Task: estimate the hybrid DFT (HSE06) result for interstitial carbon near the interfaces of SiO<sub>2</sub> with the two polar faces of 4H-SiC (model 3) (distance 0.6 Å into a-SiO<sub>2</sub> from interface 2 with C-face 4H-SiC (000-1), bonding: 1 C + 1 O (q = +2), 1 C + 1 H + 1 O + 1 Si (q = -2)) (remark: one site in one model; one charge is only metastable; includes a wider rearrangement of the stack; a charge may be bound only by the small cell; this method missed its lab check).
Answer: vertical level above valence band of 4H-SiC (charge -1 to 0) 3.11 eV, relaxation energy after the vertical transition (charge -1 to 0) 0.61 eV and mass-weighted displacement ΔQ between the charge states (0/-1) 1.6 amu^½ Å

Q: What does r²SCAN+rVV10//rev-vdW-DF2 give for Ti(CH3CH(CH2)O) adsorbed on Si/Ti-terminated Ti5Si3(0001) (remark: the same calculation in rev-vdW-DF2 missed its lab check; run without spin, with rev-vdW-DF2's change with spin added)?
A: The formation energy (against Ti(s), CH4(g), H2O(g) and H2(g)) is -0.26 eV.

Task: estimate the ωB97M-V/SMD//B3LYP-D4 result for the first transition state in the aqueous oxidation of the Si-Si bond of SiH2-Si on an edge of a ten-atom cage cut from silicon and capped with H, as on a (100) face (a cluster model of silicon) by ClO⁻ (3 further explicit waters, etchant at 1 mol/L, multistep oxidation; at this point: Si-O forms).
Answer: Si-Si Wiberg bond order (bond to the leaving group) 0.86, intrinsic atomic orbital charge on the central Si 0.39 e, intrinsic atomic orbital charge on the leaving Si -0.04 e and Si-O Wiberg bond order (forming bond) 0.18

Task: estimate the ωB97M-V//ωB97X-D3(BJ) result for the gas-phase formation of Ti(CH<sub>3</sub>CH<sub>2</sub>O)Cl<sub>3</sub> and HCl from TiCl<sub>4</sub> and CH<sub>3</sub>CH<sub>2</sub>OH by protonolysis (remark: this method missed its lab check on activation energies).
Answer: activation enthalpy at 298 K (from separated reactants, singlet path) 13.8 kJ/mol

Task: estimate the DD-RSH-CAM result for vanadium on the aluminum site in Al<sub>4</sub>Sb<sub>3</sub>As [P-43m] (ordered alloy) (remark: this method missed its lab check on levels).
Answer: emission width at 300 K (electron capture at charge 0) 0.24 eV

Task: estimate the transition-state theory on PBEsol with r²SCAN+rVV10's prefactor result for a Mg monomer on bare GaAs(110) (remark: the same calculation in r2SCAN+rVV10 missed its lab check on barriers).
Answer: rate per path of hopping in the second easiest direction (25 °C) 6.7e-07 s⁻¹, rate per path of hopping in the second easiest direction (100 °C) 0.0042 s⁻¹, rate per path of hopping in the second easiest direction (250 °C) 89 s⁻¹ and rate per path of hopping in the second easiest direction (400 °C) 22000 s⁻¹

Q: What does RPBE//r²SCAN+rVV10 give for the ligand transfer Cl* + Hdmae → dmae* + HCl (dmae = 2-dimethylaminoethoxide), which hands dmae to a top Hf atom (originally bonded to 4 O and 3 Cl) on chlorinated m-HfO<sub>2</sub>(-111) with 9.2 Cl/nm² (1.31 nm² supercell) (remark: not checked against measurements; includes the strain of a crowded layer)?
A: The adsorption energy before reaction (negative if bound) is 0.55 eV.

Q: What does hybrid DFT (HSE06) give for rhodium on the gallium site (Rh<sub>Ga</sub>) in IGZO [P2/m] (Ga and Zn ordered in rows, charge -1, spin 1/2, about Cs symmetry, nucleus: O with 2 Ga at 1.87 to 2.15 Å and 2 Zn at 1.99 Å, 3.67 Å from the atom with the most spin)?
A: The principal ¹⁷O hyperfine value (smallest in size) is -7.22 MHz, the principal ¹⁷O hyperfine value (middle in size) is -7.25 MHz, the principal ¹⁷O hyperfine value (largest in size) is -10.6 MHz and the core-polarization part of the isotropic ¹⁷O hyperfine coupling is 0.66 MHz.

Task: estimate the HSE06+D3(BJ) result for an O vacancy with 2 N in place of 2 O beside it near the interface of amorphous HfO2 on monolayer MoS2 (1.1 Å into the a-HfO<sub>2</sub> from interface 1) (remark: one site in one model; a metastable level; involves a charge at which two N have bonded as N2 or its anion; the defect moves or rebonds away from this site; includes a wider rearrangement of the stack; this method missed its lab check).
Answer: transition level above valence band of monolayer MoS2 (+6/+5) 1.66 eV and transition level above valence band of monolayer MoS2 (+5/+4) 1.44 eV

Task: estimate the RPBE on rescaled r²SCAN geometries result for a self-supporting film (orientation (112), thickness 3.04 nm) of tantalum phosphide [I4<sub>1</sub>md] (thickness: 28 atomic layers, surfaces: nonequivalent, top termination: Ta, temperature: 300 K, current direction: [1-10]) (remark: not checked against measurements; functionals differ widely on its moments).
Answer: ballistic conductance per width 4.04 G₀/nm, ballistic conductance per cross-sectional area 0.102 ×10¹⁵ S/m², ratio to the bulk's ballistic conductance per area 1.91, ratio to the bulk's conductivity (at the same constant relaxation time) 0.669 and share of the ballistic conductance in the majority spin channel 41 %

Q: What does r²SCAN with half a core hole give for an O atom (of a hydroxyl; neighbours Ga at 1.84 Å (which has 4 O), Zn at 2.08 Å (4 O); H at 0.981 Å; 0.98 Å from the defect) at interstitial H (charge +1; as a hydroxyl; nearest metals Ga at 2.4 Å, Zn at 2.5 Å, Ga at 3.0 Å, Ga at 3.1 Å and Ga at 3.2 Å) in Ga-Zn-O in the amorphous phase (Ga:Zn at. ratio 5:1) (remark: such values missed their lab check; a learned potential made the glass)?
A: The shift of the onset of the O K-edge absorption (relative to the same atom without the defect) is 1.75 eV and the shift of the centroid of the O K-edge absorption (relative to the same atom without the defect) is 1.02 eV.

Task: estimate the DFT (LDA) result for (Ca, Ti)-codoped w-GaN with Ca on 16.7% and Ti on 16.7% of cation sites ((0001) film, +2% biaxial strain, one Ga<sub>32</sub>Ca<sub>8</sub>Ti<sub>8</sub>N<sub>48</sub> SQS, lowest-barrier unconstrained switching path found, 48 f.u.) (remark: not checked against measurements).
Answer: switching barrier 72.2 meV per formula unit

Q: What does PBEsol ΔSCF on HSE06 geometries give for a Hf atom (bonded to 6 O at 1.96 to 2.62 Å; 4.6 Å from the defect's centre; 1.7 Å into the amorphous Hf0.5Zr0.5O2 from the interface) at interstitial H (charge +1; 1.7 Å into the amorphous SiO2 from the interface) in a stack of a-Hf<sub>0.5</sub>Zr<sub>0.5</sub>O<sub>2</sub>/a-SiO<sub>2</sub> stack (remark: atoms' shifts narrowly missed their lab check; one small model of the interface; the frozen core made Hf's shifts 21% too large in test molecules)?
A: The core-level Hf 4f binding-energy shift (relative to the same atom without the defect) is 0.28 eV, the initial-state part of the Hf 4f shift (relative to the same atom without the defect) is 0.30 eV and the final-state (screening) part of the Hf 4f shift (relative to the same atom without the defect) is -0.02 eV.

Task: estimate the harmonic transition-state theory on r²SCAN+rVV10//rev-vdW-DF2 result for the splitting of surface-bound HCOOH into surface-bound COOH and H on the ruthenium (10-15) surface already carrying 1.8 ethylcyclopentadienyl ligands per square nanometer (supercell area of 1.69 nm²) (remark: the same calculation in rev-vdW-DF2 missed its lab check on clean surfaces' barriers; an adsorbed state may be short-lived; the saddle is mainly another motion than the bond's breaking).
Answer: log10 of the forward rate constant in s⁻¹ (200 °C) 11.7, log10 of the forward rate constant in s⁻¹ (300 °C) 11.9 and log10 of the forward rate constant in s⁻¹ (400 °C) 12.1

Q: What does harmonic transition-state theory on r²SCAN+rVV10//rev-vdW-DF2 give for the reaction SiIOH* → SiOH* + I* on Si-terminated Mo5Si3(110) (remark: the same calculation in rev-vdW-DF2 missed its lab check on barriers)?
A: The log10 of the forward rate constant in s⁻¹ (200 °C) is 9.2, the log10 of the forward rate constant in s⁻¹ (300 °C) is 9.8, the log10 of the forward rate constant in s⁻¹ (400 °C) is 10.2 and the log10 of the backward rate constant in s⁻¹ (300 °C, per site at unit coverages) is 3.9.

Q: What does DD-PBE0 on HSE06 geometries give for a carbon–titanium defect pair (C<sub>Si</sub>–Ti<sub>Si</sub>) in beta-silicon nitride [P6<sub>3</sub>/m] (charge +1, spin 1/2, about C1 symmetry, nucleus: Si with 4 N at 1.72 to 1.73 Å, 1.72 Å from the atom with the most spin, the higher in isotropic coupling's size of 2 such)?
A: The net spin on the atom (in its Voronoi cell) is 0.008 electrons.